First-principles data

* gas-phase oxidative addition Rh(EtCp) + H2S → RhH(EtCp)(SH): collision theory for hard spheres 5 Å across (remark: not checked against measurements; no saddle was found, and the real rate may be far lower; needs a change of spin, so may be far slower; may be far slower at low pressure) upper-bound log10 k_inf (singlet pathway, T = 100 °C, k_inf in cm3 molecule-1 s-1) -9.4, upper-bound log10 k_inf (singlet pathway, T = 200 °C, k_inf in cm3 molecule-1 s-1) -9.3, upper-bound log10 k_inf (singlet pathway, T = 300 °C, k_inf in cm3 molecule-1 s-1) -9.3, upper-bound log10 k_inf (singlet pathway, T = 400 °C, k_inf in cm3 molecule-1 s-1) -9.3
* ZB InP, Ta on the In site, spin magnetic moments of 0 and 1 μB in charge states +2 and +1, respectively: HSE06 (remark: such values missed their lab check) photoluminescence linewidth at 0 K for recombination of a conduction-band electron with the defect in charge state +2 0.14 eV, emission FWHM at 0 K for hole capture in charge state +1 0.14 eV
* adsorbed TaCl5 on 4H-SiC(0001):H with every surface Si site bearing one H, not dissociated, surface concentration 1.02E14 cm-2: ωB97M-V//r2SCAN+rVV10 (remark: not checked against measurements) adsorption energy, defined as E(adsorbate/surface) − E(surface) − E(free adsorbate) -0.44 eV
* P-4m2 InAlP2 doped with 1.4×10^21 cm^-3 Se on P sites (6.25% substitution), periodically doped ordered alloy, neutral impurities, r2SCAN cell parameters from before doping, excluding SOC: TASK on r2SCAN geometries (remark: not checked against measurements) band velocity at the Fermi surface normalized to the undoped band's (corrected for the dopant array's band folding) 0.96, Bloch spectral weight of the unfolded band at the Fermi level E_F 95 %, Se contribution to the band at the Fermi level 3.4 %, fraction of the band on the replaced host atom prior to doping, at the Fermi surface 2.4 %